Computed values

amorphous indium gallium zinc oxide with an atomic ratio of In:Ga:Zn = 2:3:1, In atom (bonded to 5 O; to 6 O without the defect; 2.55 Å from the defect) at an O vacancy holding two H (charge +2; as one H on metal and a hydroxyl; the missing O was bonded to 2 In and 1 Ga; nearest metals Ga at 1.8 Å, In at 2.1 Å, In at 2.5 Å, Ga at 2.9 Å and Zn at 3.1 Å)
functional: DFT (r2SCAN)
remark: not checked against measurements; a learned potential made the glass; without the cell's charged background, about 0.2 eV higher per unit of positive charge; with the core hole its sign may differ
initial-state In 1s binding-energy shift (relative to its element's mean in the defect-free film): -0.04 eV
initial-state In 1s binding-energy shift (relative to the same atom without the defect): 0.14 eV

a-Ga-Zn-O (cation ratio Ga:Zn = 1:2), Zn atom (with a share of the trapped electrons; neighbours O at 1.93, 1.98 and 1.99 Å; nearest metal Ga at 2.47 Å; 1.51 Å from the defect) at an O vacancy (charge 0; the missing O was bonded to 1 Ga and 2 Zn; nearest metals Ga at 1.5 Å, Zn at 1.5 Å, Zn at 2.1 Å, Ga at 3.2 Å and Zn at 3.4 Å)
functional: LAK on r2SCAN geometries
remark: such values missed their lab check; a learned potential made the glass
quadrupole coupling C_Q of ⁶⁷Zn: 10.2 MHz
field-gradient asymmetry η: 0.26

amorphous In-Zn oxide (In:Zn = 1:5), O atom (bonded to 4 Zn; 3.28 Å from the defect) at an O vacancy holding one H (charge +1; as H on metal; the missing O was bonded to 1 In and 3 Zn; nearest metals In at 2.0 Å, Zn at 2.1 Å, Zn at 2.3 Å, Zn at 3.1 Å and Zn at 3.2 Å)
functional: LAK on r2SCAN geometries
remark: such values missed their lab check; a learned potential made the glass
quadrupole coupling C_Q of ¹⁷O: 4.18 MHz

reaction Pt(CH3)2(cod)* + O* → Pt(cyclo[CH2CH2CHCHCH2CHCHCH])(CH3)2* + OH* on Pt(111), cod: 1,5-cyclooctadiene
functional: harmonic transition-state theory on r2SCAN+rVV10//rev-vdW-DF2
remark: the same calculation in rev-vdW-DF2 missed its lab check on barriers
log10 of the forward rate constant in s⁻¹ (200 °C, per site at unit coverages): 3.1
log10 of the forward rate constant in s⁻¹ (300 °C, per site at unit coverages): 5.0
log10 of the forward rate constant in s⁻¹ (400 °C, per site at unit coverages): 6.3

amorphous In-Ga-Zn oxide (In:Ga:Zn = 1:3:6), Ga atom (bonded to 4 O at 1.84 to 1.88 Å), defect-free, quenched sample 6
functional: r2SCAN with semicore states
remark: such values missed their lab check; a learned potential made the glass; the sign means little, as η is near 1
quadrupole coupling C_Q of ⁷¹Ga: 15.3 MHz

orthorhombic rhodium monosilicide [No. 62], Li-for-Rh substitution (Li_Rh), rich limits set by the pure elements or spontaneous vacancies, ignoring other compounds
functional: optB86b-vdW on r2SCAN geometries
remark: not checked against measurements
solution energy (Rh-rich, Li from bulk Li): 1.49 eV
solution energy (Si-rich, Li from bulk Li): -0.08 eV

MgO [Fm-3m], Sc on Mg's site next to a vacancy of O, charge 0, spin 1/2, about C2v symmetry, nucleus: Mg with 5 O at 2.07 to 2.14 Å, 2.93 Å from the atom with the most spin, mean of 2 alike
functional: DD-PBE0 on HSE06 geometries
quadrupole coupling eQVzz/h of ²⁵Mg: -3.33 MHz
net spin on the atom (in its Voronoi cell): 0.076 electrons

a-In-Zn-O (cation ratio In:Zn = 5:1), O atom (bonded to 3 In and 1 Zn; 3.89 Å from the defect) at an O vacancy with one H 4.1 Å away (charge +1; as H on metal; the missing O was bonded to 4 In; the metals nearest to the vacant site are In at 2.2 Å, In at 2.3 Å, In at 2.5 Å, In at 2.7 Å and Zn at 2.9 Å)
functional: LAK on r2SCAN geometries
remark: such values missed their lab check; a learned potential made the glass
quadrupole coupling C_Q of ¹⁷O: 1.75 MHz

amorphous indium gallium zinc oxide with an atomic ratio of In:Ga:Zn = 5:1:6, Zn atom (bonded to 4 O; 3.31 Å from the defect) at an O vacancy holding two H (charge +2; as one H on metal and a hydroxyl; the missing O was bonded to 4 Zn; nearest metals Zn at 1.9 Å, Zn at 1.9 Å, Zn at 2.0 Å, Zn at 2.0 Å and Ga at 3.6 Å)
functional: LAK on r2SCAN geometries
remark: such values missed their lab check; a learned potential made the glass
quadrupole coupling C_Q of ⁶⁷Zn: 23.0 MHz

a-In-Zn-O (cation ratio In:Zn = 1:1), In atom (bonded to 5 O; 2.59 Å from the defect) at interstitial H (charge +1; as a hydroxyl; nearest metals Zn at 2.3 Å, Zn at 2.3 Å, Zn at 2.6 Å, In at 2.6 Å and In at 2.8 Å)
functional: LAK on r2SCAN geometries
remark: such values missed their lab check, which had only other elements; a learned potential made the glass
quadrupole coupling C_Q of ¹¹⁵In: -266 MHz

c-elemental silicon, Cu–Sn complex (Cuᵢ–Sn_Si), charge 0, spin 1/2, about C2v symmetry, nucleus: Si with 4 Si at 2.36 to 2.39 Å and 1 Cu at 2.44 Å, 2.44 Å from the atom with the most spin, mean of 2 alike
functional: hybrid DFT (HSE06)
remark: probably depends on the cell's size; the isotropic part lacks core polarization
isotropic ²⁹Si hyperfine coupling a: -24.2 MHz
axial ²⁹Si hyperfine coupling b (A∥ = a + 2b): 0.39 MHz

monoclinic hafnium dioxide, W–Ba complex (W_Hf–Ba_Hf), charge -1, spin 1/2, about C1 symmetry, nucleus: O with 1 W at 2.11 Å and 3 Hf at 2.20 to 2.30 Å, 2.11 Å from the atom with the most spin
functional: r2SCAN on HSE06 geometries
remark: the sign means little, as η is near 1
quadrupole coupling eQVzz/h of ¹⁷O: -1.50 MHz

initially bare InP(110), after adsorbing 4.1 N per nm², reaction 1/2 N2(g) → N(surface), 1.47 nm² cell
functional: rev-vdW-DF2//r2SCAN+rVV10
remark: r2SCAN+rVV10 missed its lab check on metals; a rebuilt layer, which a real surface needn't reach
mean reaction energy (from zero up to this coverage): 0.11 eV
mean reaction energy (from 2.7 per nm² up to this coverage): 0.11 eV

single Co atom adsorbed on the Cu(111) surface at 1/4 ML C coverage
functional: transition-state theory on r2SCAN+rVV10
remark: not checked against measurements; the adatom is metastable, as it's lower once it enters or rearranges the surface; functionals disagree on its spin; the added element's arrangement is assumed
rate per path of hopping in the easiest direction (25 °C): 9.3e-18 s⁻¹
rate per path of hopping in the easiest direction (100 °C): 9.5e-12 s⁻¹
rate per path of hopping in the easiest direction (250 °C): 6.8e-05 s⁻¹
rate per path of hopping in the easiest direction (400 °C): 0.43 s⁻¹

reaction CH₃CHCH₂N(CH₃)CH₃* → CH₃CHCH₂* + N(CH₃)₂* on Al/Cu-terminated θ-CuAl₂(101)
functional: rev-vdW-DF2
remark: this method missed its lab check
activation barrier from the adsorbed reactant: 1.13 eV

amorphous In-Ga oxide (In:Ga = 1:5), O atom (of a hydroxyl; neighbours Ga at 1.90 Å (which has 4 O), Ga at 2.06 Å (5 O); H at 0.977 Å; 0.98 Å from the defect) at interstitial H (charge +1; as a hydroxyl; nearest metals Ga at 2.4 Å, Ga at 2.6 Å, Ga at 2.9 Å, Ga at 2.9 Å and In at 3.1 Å), 1 eV broadening, energy scale calibrated to ZnO's measured peak
functional: r2SCAN with a full core hole
remark: not checked against measurements; a learned potential made the glass; includes a lasting rearrangement of the glass
peak cross-section of the O K-edge absorption (the only peak): 1.47 Mb

cubic carborundum [No. 216], missing carbon atom at the silicon-terminated core of the 90° Shockley partial, Burgers vector 1/6⟨112⟩, line along ⟨110⟩, glide plane (111), core structure: glide set, with the double-period reconstruction, one defect per 12.3 Å of line
functional: dielectric-dependent r2SCAN hybrid on r2SCAN geometries
remark: the same calculation in r2SCAN missed its lab check in Si
binding energy to the dislocation (positive if they attract, charge +2): 1.36 eV

an O vacancy with added S near the interface of amorphous HfO2 on amorphous In2O3, 0.0 Å into the amorphous HfO2 from interface 1
functional: hybrid DFT (HSE06)
remark: one site in one model; one charge is only metastable; the glass itself may hold the carrier; this method missed its lab check
transition level above valence band of amorphous In2O3 (+2/+1): 2.23 eV

Sb in bcc Mo at the Σ = 3 symmetric tilt boundary, GB plane (112), rotation axis [11̄0], most stable site, one solute atom per 0.73 nm²
functional: DFT (r2SCAN)
shortest Sb-Mo distance from the solute: 2.79 Å
Bader charge of the Sb solute: -0.51 e
Voronoi volume of the Sb solute: 17.0 Å³

cubic niobium metal [No. 229], Y diffusion by exchange with a vacancy, on Nb's site, paired with a vacancy of Nb
functional: DFT (r2SCAN)
remark: not checked against measurements
migration barrier (in all three dimensions): 0.97 eV
top of the highest hop in which the guest moves (above the lowest guest-vacancy pair): 0.08 eV
solute-vacancy binding energy (positive if they attract): 1.02 eV

cubic ordered Mg₀.₂₅Zn₀.₇₅Se [No. 215], Si-for-Mg substitution (Si_Mg), an ordered alloy
functional: DD-RSH-CAM
transition level above valence band (+2/0): 2.37 eV
transition level below conduction band (+2/0): 1.00 eV

HfZrO4 [Pc], Sr on Hf's site next to W on Hf's site, polar orthorhombic phase, Hf and Zr in alternate (001) planes, charge 0
functional: DFT (r2SCAN)
Bader charge of O (one atom 1.0 Å from the defect's centre): -1.09 e
Bader charge of O (one atom 2.3 Å from the defect's centre): -1.29 e
Bader charge of O (mean over 2 atoms 2.5 Å from the defect's centre, the lower in value of 2 sorts there): -1.27 e
Bader charge of O (one atom 2.5 Å from the defect's centre, the higher in value of 2 sorts there): -1.23 e
Bader charge of O (one atom 2.6 Å from the defect's centre): -1.30 e
Bader charge of O (mean over 2 atoms 3.2 Å from the defect's centre, the lower in value of 2 sorts there): -1.33 e

corundum-type gallia, Ce-for-Ga substitution (Ce_Ga)
functional: r2SCAN with HSE06 band edges
remark: a further charge may be stable; not checked against measurements
highest stable charge: 1 e
lowest stable charge: 0.00 e

H* on Si-terminated PtSi(011), axes b < a < c, pre-covered by 5.1 H*/nm², 1.58 nm² cell
functional: optB88-vdW//rev-vdW-DF2
remark: the same calculation in rev-vdW-DF2 missed its lab check on clean surfaces
formation energy (against H2(g)): 0.09 eV
change in adsorption energy from the clean surface (positive if weaker): 0.73 eV

a-In-Zn-O (cation ratio In:Zn = 2:1), In atom (with a share of the trapped electrons; neighbours O at 2.13, 2.13, 2.15 and 2.53 Å; nearest metal In at 2.84 Å; 2.26 Å from the defect) at an O vacancy holding one H (charge -1; as H on metal; the missing O was bonded to 4 In; nearest metals In at 2.0 Å, In at 2.2 Å, In at 2.3 Å, In at 2.6 Å and Zn at 3.5 Å)
functional: r2SCAN ΔSCF
remark: not checked against measurements; a learned potential made the glass; it may ionize in a larger cell; metals trap two of the electrons, and in HSE06 such forms are almost never as stable as charge +1; without the cell's charged background, about 0.2 eV higher per unit of positive charge
core-level In 3d binding-energy shift (relative to its element's mean in the defect-free film): -0.25 eV

monoclinic Al₇BN₈ [No. 8], Pb-for-B substitution (Pb_B), an ordered alloy
functional: hybrid DFT (HSE06)
distance from the Pb atom to its nearest neighbour, N (charge +1): 2.12 Å
displacement of the Pb atom from the lattice site (charge +1): 0.08 Å
distance from the Pb atom to its nearest neighbour, N (charge 0): 2.24 Å
displacement of the Pb atom from the lattice site (charge 0): 0.09 Å
distance from the Pb atom to its nearest neighbour, N (charge -1): 2.33 Å
displacement of the Pb atom from the lattice site (charge -1): 0.12 Å

t-Hf₀.₅Zr₀.₅O₂:Tb (P42/nmc) with 6.25% Tb on the cation sublattice and 1.56% charge-compensating V_O on the O sublattice, stress-free, one quasi-random Hf15Zr15Tb2O63 cell
functional: r2SCAN+rVV10
density: 8.328 g/cm³
effective polar phonon frequency: 199 cm-1

amorphous indium gallium zinc oxide with an atomic ratio of In:Ga:Zn = 3:1:1, Ga atom (bonded to 4 O; 3.64 Å from the defect) at interstitial H (charge -1; as H on metal; nearest metals In at 1.7 Å, Ga at 2.4 Å, Ga at 2.9 Å, In at 2.9 Å and In at 3.2 Å)
functional: DFT (r2SCAN)
remark: not checked against measurements; a learned potential made the glass; usually not the lowest form at this charge; without the cell's charged background, about 0.2 eV higher per unit of positive charge; with the core hole its sign may differ
initial-state Ga 1s binding-energy shift (relative to its element's mean in the defect-free film): -0.04 eV
initial-state Ga 1s binding-energy shift (relative to the same atom without the defect): -0.11 eV

reaction Nb(CH3O)5(g) + 2 SiH2I2(g) → NbSi2(s) + 5 HCHO(g) + 5/2 H2(g) + 4 HI(g)
functional: ωB97M(2) with measured sublimation enthalpies and rev-vdW-DF2's formation energy of the solid
remark: the same calculation in ωB97M-V missed its lab check
reaction enthalpy at 298 K: 8.39 eV

a-Ga-Zn-O (cation ratio Ga:Zn = 2:1), Zn atom (bonded to 4 O; 4.00 Å from the defect) at an O vacancy with one H 2.3 Å away (charge -1; as H on metal; the missing O was bonded to 2 Ga and 1 Zn; the metals nearest to the vacant site are Zn at 1.2 Å, Ga at 1.7 Å, Ga at 2.5 Å, Ga at 3.0 Å and Ga at 3.1 Å)
functional: HSE06 on r2SCAN geometries
remark: such values missed their lab check; a learned potential made the glass; metals trap two of the electrons
quadrupole coupling C_Q of ⁶⁷Zn: 51.7 MHz

low-density non-crystalline InGaZnO₄ (mass density 4.75 g/cm³), O atom (neighbours Ga at 1.85 Å (which has 4 O), In at 2.13 Å (6 O), In at 2.21 Å (4 O); 4.09 Å from the defect) at interstitial H (charge 0; as a hydroxyl; nearest metals Ga at 2.4 Å, Zn at 2.6 Å, In at 2.7 Å, Ga at 3.2 Å and Zn at 3.2 Å)
functional: HSE06 on r2SCAN geometries
remark: a learned potential made the glass; it may ionize in a larger cell
net s spin on the atom (in its PAW sphere): 0.007 electrons
net p spin on the atom (in its PAW sphere): 0.034 electrons

2H-molybdenum(IV) sulfide, Ga-for-Mo substitution (Ga_Mo)
functional: hybrid DFT (HSE06)
remark: a lower state may be missing; not checked against measurements
transition level below conduction band (-1/-2): 0.44 eV